r2SCAN+rVV10 predicts that YInS3 (P21/m) has a ΔHf of -1.5 eV per atom.

r2SCAN+rVV10 predicts that La8Ge3Se4S (R-3m) has a S NQCC (absolute value) of 1.50 MHz and a frequency of the uppermost S NQR line of 0.749 MHz.